DFT results

DFT-r2SCAN gives CaAgGa6 (No. 123) a Ca 3d contribution to N(EF) in states per eV per Ca atom of 0.26, an Ag 4d contribution to N(EF) in states per eV per Ag atom of 0.037, a Ga 4s contribution to N(EF) in states per eV per Ga atom of 0.061 and a Ga 4p contribution to N(EF) in states per eV per Ga atom of 0.22.
DFT-r2SCAN gives Ba2Ag7Ga2 (No. 12) a Ba 5d contribution to N(EF) in states per eV per Ba atom of 0.67, an Ag 4d contribution to N(EF) in states per eV per Ag atom of 0.050, a Ga 4s contribution to N(EF) in states per eV per Ga atom of 0.075 and a Ga 4p contribution to N(EF) in states per eV per Ga atom of 0.74.
DFT-r2SCAN gives Ce4RuPt3 (No. 25) a Ce 5d contribution to N(EF) in states per eV per Ce atom of 0.81, a Ce 4f contribution to N(EF) in states per eV per Ce atom of 2.00, a Ru 4d contribution to N(EF) in states per eV per Ru atom of 0.19 and a Pt 5d contribution to N(EF) in states per eV per Pt atom of 0.13.
DFT-r2SCAN gives Pa2O4F (No. 166) a Pa 6d contribution to N(EF) in states per eV per Pa atom of 0.044, a Pa 5f contribution to N(EF) in states per eV per Pa atom of 1.27, an O 2p contribution to N(EF) in states per eV per O atom of 0.017 and a F 2p contribution to N(EF) in states per eV per F atom of 0.009.
DFT-r2SCAN gives PdPt6Ag (Amm2) a Pd 4d contribution to N(EF) in states per eV per Pd atom of 1.41, a Pt 5d contribution to N(EF) in states per eV per Pt atom of 1.59 and an Ag 4d contribution to N(EF) in states per eV per Ag atom of 0.14.
DFT-r2SCAN predicts that Sr6MgIn (I4/mmm) has a Sr 4d contribution to N(EF) in states per eV per Sr atom of 0.61, an In 5s contribution to N(EF) in states per eV per In atom of 0.031 and an In 5p contribution to N(EF) in states per eV per In atom of 0.74.
DFT-r2SCAN predicts that Y2Rh12P7 (No. 147) has an Y 4d contribution to N(EF) in states per eV per Y atom of 0.49, a Rh 4d contribution to N(EF) in states per eV per Rh atom of 0.78 and a P 3p contribution to N(EF) in states per eV per P atom of 0.29.
DFT-r2SCAN predicts that NbWRh6 (No. 187) has a Nb 4d contribution to N(EF) in states per eV per Nb atom of 0.22, a W 5d contribution to N(EF) in states per eV per W atom of 0.31 and a Rh 4d contribution to N(EF) in states per eV per Rh atom of 0.66.
DFT-r2SCAN predicts that Sc2BiP (No. 166) has a Sc 3d contribution to N(EF) in states per eV per Sc atom of 0.37, a Bi 6s contribution to N(EF) in states per eV per Bi atom of 0.001, a Bi 6p contribution to N(EF) in states per eV per Bi atom of 0.26 and a P 3p contribution to N(EF) in states per eV per P atom of 0.052.
DFT-r2SCAN predicts that La5Sc4Si4 (No. 87) has a La 5d contribution to N(EF) in states per eV per La atom of 0.63, a La 4f contribution to N(EF) in states per eV per La atom of 0.051, a Sc 3d contribution to N(EF) in states per eV per Sc atom of 0.56 and a Si 3p contribution to N(EF) in states per eV per Si atom of 0.13.
DFT-r2SCAN predicts that Sc4PdCuGa2 (No. 166) has a Sc 3d contribution to N(EF) in states per eV per Sc atom of 0.59, a Pd 4d contribution to N(EF) in states per eV per Pd atom of 0.28, a Cu 3d contribution to N(EF) in states per eV per Cu atom of 0.13, a Ga 4s contribution to N(EF) in states per eV per Ga atom of 0.017 and a Ga 4p contribution to N(EF) in states per eV per Ga atom of 0.38.
DFT-r2SCAN gives Ba2Pd3AuGe4 (No. 115) a Ba 5d contribution to N(EF) in states per eV per Ba atom of 0.50, a Pd 4d contribution to N(EF) in states per eV per Pd atom of 0.28, an Au 5d contribution to N(EF) in states per eV per Au atom of 0.16, a Ge 4s contribution to N(EF) in states per eV per Ge atom of 0.042 and a Ge 4p contribution to N(EF) in states per eV per Ge atom of 0.62.
DFT-r2SCAN gives SrIrGa3 (No. 63) a Sr 4d contribution to N(EF) in states per eV per Sr atom of 0.41, an Ir 5d contribution to N(EF) in states per eV per Ir atom of 0.53, a Ga 4s contribution to N(EF) in states per eV per Ga atom of 0.040 and a Ga 4p contribution to N(EF) in states per eV per Ga atom of 0.35.
DFT-r2SCAN gives Y2Pt4CuSb3 (No. 115) an Y 4d contribution to N(EF) in states per eV per Y atom of 0.73, a Pt 5d contribution to N(EF) in states per eV per Pt atom of 0.28, a Cu 3d contribution to N(EF) in states per eV per Cu atom of 0.16, a Sb 5s contribution to N(EF) in states per eV per Sb atom of 0.038 and a Sb 5p contribution to N(EF) in states per eV per Sb atom of 0.30.
DFT-r2SCAN gives Mg8Ga3Sn2 (Cmmm) a Ga 4s contribution to N(EF) in states per eV per Ga atom of 0.086, a Ga 4p contribution to N(EF) in states per eV per Ga atom of 0.58, a Sn 5s contribution to N(EF) in states per eV per Sn atom of 0.016 and a Sn 5p contribution to N(EF) in states per eV per Sn atom of 0.44.
DFT-r2SCAN predicts that LaPd2In2 (No. 11) has a La 5d contribution to N(EF) in states per eV per La atom of 0.81, a La 4f contribution to N(EF) in states per eV per La atom of 0.081, a Pd 4d contribution to N(EF) in states per eV per Pd atom of 0.18, an In 5s contribution to N(EF) in states per eV per In atom of 0.045 and an In 5p contribution to N(EF) in states per eV per In atom of 0.53.
DFT-r2SCAN predicts that LaY2Al (No. 123) has a La 5d contribution to N(EF) in states per eV per La atom of 0.68, a La 4f contribution to N(EF) in states per eV per La atom of 0.087, an Y 4d contribution to N(EF) in states per eV per Y atom of 0.61 and an Al 3p contribution to N(EF) in states per eV per Al atom of 0.27.
DFT-r2SCAN gives Ca3Rh2Zn3 (No. 62) a Ca 3d contribution to N(EF) in states per eV per Ca atom of 0.39, a Rh 4d contribution to N(EF) in states per eV per Rh atom of 0.38 and a Zn 3d contribution to N(EF) in states per eV per Zn atom of 0.010.
DFT-r2SCAN gives Mg2RuGa3 (No. 63) a Ru 4d contribution to N(EF) in states per eV per Ru atom of 1.33, a Ga 4s contribution to N(EF) in states per eV per Ga atom of 0.038 and a Ga 4p contribution to N(EF) in states per eV per Ga atom of 0.37.
DFT-r2SCAN gives Fe2GeP (No. 14) a Fe 3d contribution to N(EF) in states per eV per Fe atom of 0.86, a Ge 4s contribution to N(EF) in states per eV per Ge atom of 0.015, a Ge 4p contribution to N(EF) in states per eV per Ge atom of 0.14 and a P 3p contribution to N(EF) in states per eV per P atom of 0.091.
DFT-r2SCAN gives W3Rh2Ir3 (No. 71) a W 5d contribution to N(EF) in states per eV per W atom of 0.62, a Rh 4d contribution to N(EF) in states per eV per Rh atom of 0.43 and an Ir 5d contribution to N(EF) in states per eV per Ir atom of 0.43.
DFT-r2SCAN gives Ca3La3Ge4 (Amm2) a Ca 3d contribution to N(EF) in states per eV per Ca atom of 0.29, a La 5d contribution to N(EF) in states per eV per La atom of 0.53, a La 4f contribution to N(EF) in states per eV per La atom of 0.047, a Ge 4s contribution to N(EF) in states per eV per Ge atom of 0.004 and a Ge 4p contribution to N(EF) in states per eV per Ge atom of 0.15.
DFT-r2SCAN predicts that Mg6ZnIn2 (No. 189) has a Zn 3d contribution to N(EF) in states per eV per Zn atom of 0.005, an In 5s contribution to N(EF) in states per eV per In atom of 0.076 and an In 5p contribution to N(EF) in states per eV per In atom of 0.72.
DFT-r2SCAN predicts that YNi2Si3 (I4/mmm) has an Y 4d contribution to N(EF) in states per eV per Y atom of 0.61, a Ni 3d contribution to N(EF) in states per eV per Ni atom of 0.53 and a Si 3p contribution to N(EF) in states per eV per Si atom of 0.28.
DFT-r2SCAN predicts that Cr7Mn (No. 166) has a Cr 3d contribution to N(EF) in states per eV per Cr atom of 0.25 and a Mn 3d contribution to N(EF) in states per eV per Mn atom of 0.39.
DFT-r2SCAN predicts that SrPt3Ga4 (No. 123) has a Sr 4d contribution to N(EF) in states per eV per Sr atom of 0.45, a Pt 5d contribution to N(EF) in states per eV per Pt atom of 0.25, a Ga 4s contribution to N(EF) in states per eV per Ga atom of 0.065 and a Ga 4p contribution to N(EF) in states per eV per Ga atom of 0.36.
DFT-r2SCAN gives Ca6MgNi2 (No. 71) a Ca 3d contribution to N(EF) in states per eV per Ca atom of 0.57 and a Ni 3d contribution to N(EF) in states per eV per Ni atom of 0.37.
DFT-r2SCAN gives Mg2Rh3Sn2 (No. 166) a Rh 4d contribution to N(EF) in states per eV per Rh atom of 0.64, a Sn 5s contribution to N(EF) in states per eV per Sn atom of 0.065 and a Sn 5p contribution to N(EF) in states per eV per Sn atom of 0.51.
DFT-r2SCAN gives Zr7Pt3 (P63mc) a Zr 4d contribution to N(EF) in states per eV per Zr atom of 1.15 and a Pt 5d contribution to N(EF) in states per eV per Pt atom of 0.17.
DFT-r2SCAN gives Nb3W13 (Amm2) a Nb 4d contribution to N(EF) in states per eV per Nb atom of 0.33 and a W 5d contribution to N(EF) in states per eV per W atom of 0.29.
DFT-r2SCAN predicts that MgMnRh2 (No. 123) has a Mn 3d contribution to N(EF) in states per eV per Mn atom of 0.43 and a Rh 4d contribution to N(EF) in states per eV per Rh atom of 0.74.
DFT-r2SCAN predicts that Nb6CoAs2 (No. 189) has a Nb 4d contribution to N(EF) in states per eV per Nb atom of 0.94, a Co 3d contribution to N(EF) in states per eV per Co atom of 1.07, an As 4s contribution to N(EF) in states per eV per As atom of 0.022 and an As 4p contribution to N(EF) in states per eV per As atom of 0.18.